We ran rev-vdW-DF2 on an ordered monolayer of the carboxylic acid C12H24O2 (R-COOH → RCOO* + H*, R = undecyl, H* on a surface anion) on clean rutile TiO2(110) (5.23 molecules/nm², 2 per cell) (remark: this kind of calculation missed its lab check; sensitive to the slab's thickness; not every molecule is bonded to the surface; protons moved, so the layer isn't quite the equation's product) and found that its film thickness from the topmost atom of the uncoated substrate to the topmost atom of the monolayer, ignoring hydrogen is 15.0 Å.
We ran rev-vdW-DF2 on an ordered monolayer of the carboxylic acid C7H5F9O2 (R-COOH → RCOO* + H*, R = 1H,1H,2H,2H-perfluorohexyl, H* on a surface anion) on bare rutile SnO2(110) (1.86 molecules per nm², 2 per cell) (remark: this kind of calculation missed its lab check; sensitive to the slab's thickness) and found that its film thickness from the topmost atom of the uncoated substrate to the topmost atom of the monolayer, ignoring hydrogen is 5.6 Å.
When an ordered monolayer of the silanetriol C2H8O3Si (O-H* + R-Si(OH)3 → O-Si(OH)2R* + H2O, R = ethyl) on OH-terminated 4H-SiC(0001), one OH per outermost Si atom (4.88 molecules/nm², 2 per cell) is calculated with rev-vdW-DF2 (remark: this kind of calculation missed its lab check; on the hexagonally stacked one of this polytype's two terraces; the silanes aren't cross-linked), the film thickness from the topmost atom of the uncoated substrate to the topmost atom of the monolayer, ignoring hydrogen is 4.4 Å.
When an ordered monolayer of the thiol C6H6S (R-SH → RS* + ½ H2, R = phenyl) on adsorbate-free Ir(111) surface (3.93 molecules/nm², 2 per cell) is calculated with rev-vdW-DF2 (remark: this kind of calculation missed its lab check), the film thickness from the topmost atom of the uncoated substrate to the topmost atom of the monolayer, ignoring hydrogen is 5.3 Å.
When an ordered monolayer of the phosphonic acid C10H6F17O3P (R-PO(OH)2 → RPO3H* + ½ H2, R = 1H,1H,2H,2H-perfluorodecyl) on clean NiAl(110) surface (2.89 molecules/nm², 1 per cell) is calculated with rev-vdW-DF2 (remark: this kind of calculation missed its lab check), the film thickness from the topmost atom of the uncoated substrate to the topmost atom of the monolayer, ignoring hydrogen is 13.0 Å.
We ran rev-vdW-DF2 on an ordered monolayer of the phosphonic acid C11H25O3P (R-PO(OH)2 → RPO3H* + ½ H2, R = undecyl) on bare Au(111) (3.92 molecules per nm², 2 per cell) (remark: this kind of calculation missed its lab check; without the herringbone reconstruction) and found that its film thickness from the topmost atom of the uncoated substrate to the topmost atom of the monolayer, ignoring hydrogen is 13.5 Å.
When an ordered monolayer of the phosphonic acid C18H39O3P (R-PO(OH)2 → RPO3* + H2, R = octadecyl) on adsorbate-free Ta(110) surface (5.21 molecules/nm², 2 per cell) is calculated with rev-vdW-DF2 (remark: this kind of calculation missed its lab check), the film thickness from the topmost atom of the uncoated substrate to the topmost atom of the monolayer, ignoring hydrogen is 23.6 Å.
When an ordered monolayer of the phosphonic acid C6H7O3P (R-PO(OH)2 → RPO3* + H2, R = phenyl) on bare Ag(111) (3.97 molecules per nm², 2 per cell) is calculated with rev-vdW-DF2 (remark: this kind of calculation missed its lab check), the film thickness from the topmost atom of the uncoated substrate to the topmost atom of the monolayer, ignoring hydrogen is 6.9 Å.
We ran rev-vdW-DF2 on an ordered monolayer of the carboxylic acid C7H6O2 (R-COOH → RCOO* + ½ H2, R = phenyl) on bare WC(0001), ending in W (3.9 molecules per nm², 2 per cell) (remark: this kind of calculation missed its lab check; a carboxylate has bent over, and binds through its carbon too; a ring has leant over, and binds through its carbons) and found that its film thickness from the topmost atom of the uncoated substrate to the topmost atom of the monolayer, ignoring hydrogen is 5.3 Å.
When an ordered monolayer of the alkyne C14H26 (R-C≡CH → RCC* + ½ H2, R = dodecyl) on adsorbate-free Ni(111) surface (5.5 molecules/nm², 2 per cell) is calculated with rev-vdW-DF2 (remark: this kind of calculation missed its lab check), the film thickness from the topmost atom of the uncoated substrate to the topmost atom of the monolayer, ignoring hydrogen is 16.1 Å.
We ran rev-vdW-DF2 on an ordered monolayer of the carboxylic acid C5H10O2 (R-COOH → RCOO* + H*, R = butyl, H* on a surface anion) on clean GaN(10-10) surface (3.04 molecules/nm², 1 per cell) (remark: this kind of calculation missed its lab check) and found that its film thickness from the topmost atom of the uncoated substrate to the topmost atom of the monolayer, ignoring hydrogen is 3.8 Å.
When an ordered monolayer of the carboxylic acid C13H23F3O2 (R-COOH → RCOO* + ½ H2, R = 12,12,12-trifluorododecyl) on adsorbate-free Cu(100) surface (3.16 molecules/nm², 1 per cell) is calculated with rev-vdW-DF2 (remark: this kind of calculation missed its lab check), the film thickness from the topmost atom of the uncoated substrate to the topmost atom of the monolayer, ignoring hydrogen is 12.3 Å.
We ran rev-vdW-DF2 on an ordered monolayer of the amine C12H27N (R-NH2 → RNH2*, R = dodecyl) on uncoated wurtzite-phase ZnO (10-10) (4.47 molecules/nm², 3 per cell) (remark: this kind of calculation missed its lab check) and found that its film thickness from the topmost atom of the uncoated substrate to the topmost atom of the monolayer, ignoring hydrogen is 13.4 Å.
We ran rev-vdW-DF2 on an ordered monolayer of the thiol C11H24S (R-SH → RS* + ½ H2, R = undecyl) on bare RuAl(110) (5.32 molecules per nm², 2 per cell) (remark: this kind of calculation missed its lab check; r2SCAN+rVV10's magnetism here may be an artefact) and found that its film thickness from the topmost atom of the uncoated substrate to the topmost atom of the monolayer, ignoring hydrogen is 14.7 Å.
When an ordered monolayer of the thiol C4H10S (R-SH → RS* + H*, R = butyl, H* on a surface anion) on clean rutile GeO2(110) (3.74 molecules/nm², 2 per cell) is calculated with rev-vdW-DF2 (remark: this kind of calculation missed its lab check; sensitive to the slab's thickness), the film thickness from the topmost atom of the uncoated substrate to the topmost atom of the monolayer, ignoring hydrogen is 5.3 Å.
We ran rev-vdW-DF2 on an ordered monolayer of the thiol C11H24S (R-SH → RS* + ½ H2, R = undecyl) on bare Al(111) (4.84 molecules per nm², 1 per cell) (remark: this kind of calculation missed its lab check) and found that its film thickness from the topmost atom of the uncoated substrate to the topmost atom of the monolayer, ignoring hydrogen is 13.7 Å.
When an ordered monolayer of the phosphonic acid C12H27O3P (R-PO(OH)2 → RPO3H* + H*, R = dodecyl, H* on a surface anion) on bare tetragonal SrTiO3(001), SrO-ended (4.95 molecules per nm², 3 per cell) is calculated with rev-vdW-DF2 (remark: this kind of calculation missed its lab check), the film thickness from the topmost atom of the uncoated substrate to the topmost atom of the monolayer, ignoring hydrogen is 16.6 Å.
We ran rev-vdW-DF2 on an ordered monolayer of the phosphonic acid C12H27O3P (R-PO(OH)2 → RPO3H* + ½ H2, R = dodecyl) on adsorbate-free Ti(0001) surface (3.85 molecules/nm², 2 per cell) (remark: this kind of calculation missed its lab check; r2SCAN+rVV10's magnetism here may be an artefact; a packing that reacted further is lower, so the layer may not last; without spin, though the layer may be magnetic) and found that its film thickness from the topmost atom of the uncoated substrate to the topmost atom of the monolayer, ignoring hydrogen is 13.6 Å.
When an ordered monolayer of the carboxylic acid C5H10O2 (R-COOH → RCOO* + ½ H2, R = butyl) on bare CoSi2(111), ending in a Si-Co-Si trilayer (3.28 molecules per nm², 2 per cell) is calculated with rev-vdW-DF2 (remark: this kind of calculation missed its lab check), the film thickness from the topmost atom of the uncoated substrate to the topmost atom of the monolayer, ignoring hydrogen is 5.4 Å.
When an ordered monolayer of the sulfonic acid C4H10O3S (R-SO3H → RSO3* + H*, R = butyl, H* on a surface anion) on bare β-Ga2O3(010) (4.37 molecules per nm², 3 per cell) is calculated with rev-vdW-DF2 (remark: this kind of calculation missed its lab check), the film thickness from the topmost atom of the uncoated substrate to the topmost atom of the monolayer, ignoring hydrogen is 6.8 Å.
We ran rev-vdW-DF2 on an ordered monolayer of the thiol C8H18S (R-SH → RS* + H*, R = octyl, H* on a surface anion) on bare hexagonal La2O3(0001) (4.99 molecules per nm², 2 per cell) (remark: this kind of calculation missed its lab check; includes a rearrangement of the surface) and found that its film thickness from the topmost atom of the uncoated substrate to the topmost atom of the monolayer, ignoring hydrogen is 11.5 Å.
When an ordered monolayer of the phosphonic acid C8H19O3P (R-PO(OH)2 → RPO3H* + H*, R = octyl, H* on a surface anion) on clean MgO(100) surface (4.55 molecules/nm², 2 per cell) is calculated with rev-vdW-DF2 (remark: this kind of calculation missed its lab check; protons moved, so the layer isn't quite the equation's product; the molecules pull a cation off the surface, and may etch it), the film thickness from the topmost atom of the uncoated substrate to the topmost atom of the monolayer, ignoring hydrogen is 11.4 Å.